DFT results

W3Ta2Ti (space group Amm2, #38)
functional: GGA-PBEsol
bulk modulus: 240 GPa

MoLuO4Br (space group P-1, #2), under uniaxial strain of +1.6% in the [001] direction, other dimensions fixed
functional: HSE
calculated lowest direct band-gap energy E_dir: 3.477 eV
strain energy per atom: 1.568 meV per atom
σ (uniaxial, tension positive): 1.777 GPa

CuMnSe2 (space group P-4m2, #115)
functional: SCAN+rVV10
total magnetic moment per atom: 1.00 μ_B/atom

Sb2BiPTe2Se4 (space group Cm, #8)
functional: RS-DDH
calculated band gap: 0.58 eV

NaKSe (space group P4/nmm)
functional: rMS-RPBEl
m_h* (harmonic average over directions): 1.814 mₑ

Cd4SSe2Te (space group R3m, #160), (10-10) in-plane biaxial strain of +1%
functional: GGA-PBEsol
remark: without LO-TO splitting
top zone-centre optical mode: 267 cm⁻¹

Zn4Mg3O7 (space group R3m, #160), (0001) in-plane biaxial strain of +1%
functional: r²SCAN
lattice constant a: 3.257 Å
unit-cell parameter c: 54.69 Å
crystal density: 4.426 g cm⁻³
mean distance to the closest neighbouring atom: 1.975 Å
shortest Mg–X distance (X in the first shell): 1.974 Å
maximum distance from Mg to its first-shell neighbors: 1.986 Å

ZrHfCS (space group P-6m2, #187)
functional: DFT-LDA
E_f: -1.56 eV/atom

GaTlCl2F4 (space group C2/m, #12)
functional: r2SCAN+D3(BJ)-ATM
static ε_r: 10.8

Si2MoVN4 (space group P3m1, #156)
functional: PBEsol+DMFT
largest persistent d-electron local moment in the paramagnet: 0.412 μB
largest instantaneous d-electron local moment: 1.820 μB
mass enhancement m*/m: 1.447

TiPt2S3Se3 (space group P3m1), -3% biaxial strain in the (0001) plane
functional: rVV10
near-Fermi-level density of states (DOS, window half-width ≈ 0.2 eV): 0.131 states/eV per atom
strain energy per atom: 17.71 meV per atom
avg. in-plane stress (+ = tension): -4.492 GPa

TiZrHf2N4 (space group Pmm2, #25)
functional: LAK
remark: doubtful: it includes the strain energy of another functional's geometry
E_f: -1.80 eV/atom

ZnCuAgSiS4 (space group I-4, #82)
functional: GGA-PBEsol
elastic tensor component C13: 70.69 GPa
elastic tensor component C33: 108.5 GPa
elastic tensor component C44: 37.86 GPa
Poisson's ratio (Voigt–Reuss–Hill average): 0.346
longitudinal sound velocity v_l (polycrystalline): 5.273 km/s
v_t (polycrystal): 2.559 km/s

Al2CuRu (space group Cmmm, #65)
functional: DFT-LDA
E_f: -0.52 eV/atom

AuCs3SeS (space group R3c, #161)
functional: r2SCAN+D3(BJ)
static ε_r: 6.5

BiYOS2 (space group Ima2, #46)
functional: mBEEF
E_f: -1.73 eV/atom

Ti3Sn (space group Pm-3m), -0.8% biaxial strain in the (001) plane
functional: r2SCAN+SOC
near-Fermi-level density of states (DOS, window half-width ≈ 0.2 eV): 1.255 states/eV per atom
average Fermi velocity: 2.093 10⁵ m/s
strain energy per atom: 0.575 meV per atom
avg. in-plane stress (+ = tension): -0.596 GPa

Ni2CoGa (space group F-43m)
functional: r²SCAN
volume per atom: 11.3 Å3/atom

KBa2BiO5 (space group Immm), -3% biaxial strain in the (010) plane
functional: r2SCAN+D3(BJ)
one-third of the trace of the high-frequency dielectric tensor: 3.886
mean long-wavelength refractive index: 1.971

Zn2La4SrBaO10 (space group I422, #97)
functional: GGA-PBEsol
longitudinal sound velocity v_l (polycrystalline): 5.291 km/s
v_t (polycrystal): 2.854 km/s
Debye temperature from elastic constants: 387.1 K

stannite SnZnAg2S4
functional: DFT-LDA
volume per atom: 21.9 Å3/atom

MgHf3N (space group Pm-3m)
functional: N12
isotropically averaged Drude plasma energy: 4.058 eV
directionally averaged resistivity–mean free path product: 14.18 10⁻¹⁶ Ω m²
Poisson's ratio (Voigt–Reuss–Hill average): 0.264
longitudinal sound velocity v_l (polycrystalline): 4.855 km/s
v_t (polycrystal): 2.749 km/s
Debye temperature from elastic constants: 353.2 K

Cd4MgSeTe4 (space group Imm2, #44)
functional: PET-OMat-S (machine-learned potential)
bulk modulus: 36 GPa

Mg2PH (space group R-3m, #166)
functional: HSE
volume per atom: 14.4 Å3/atom

Zn4Cu6VTa (space group I4/mmm, #139), under an applied pressure of 15 GPa
functional: r²SCAN
near-Fermi-level density of states (DOS, window half-width ≈ 0.4 eV): 0.446 states/eV per atom

AlGaCaSe2S2 (space group P2_1, #4)
functional: GGA-PBEsol
E_f: -1.12 eV/atom

MgCN2 (space group C2/m, #12)
functional: r²SCAN
volume per atom: 10.8 Å3/atom

Co2MnGe (space group Fm-3m, #225), (001) in-plane biaxial strain of -3%
functional: PET-OMat-S (machine-learned potential)
remark: without LO-TO splitting
top zone-centre optical mode: 277 cm⁻¹

SnCd2Rb2Te4 (space group C2/m, #12)
functional: GGA-PBEsol
m_e*: 0.26 mₑ

SnPbSi (space group P3m1), on the lattice of SnGeSi
functional: MS2
near-Fermi-level density of states (DOS, window half-width ≈ 0.2 eV): 0.163 states/eV per atom

Zr5S2Se6Te2 (space group P3m1, #156)
functional: rVV10
crystal density: 5.223 g cm⁻³
mean distance to the closest neighbouring atom: 2.715 Å
lattice constant a: 3.831 Å
unit-cell parameter c: 31.25 Å
mean first-shell distance at the Zr site: 2.717 Å

Cu3Au-type Mn3Ge, (001) in-plane biaxial strain of -1%
functional: PET-OMat-S (machine-learned potential)
lowest Γ-point phonon frequency excluding acoustic modes (imaginary reported as negative): 197.2 cm⁻¹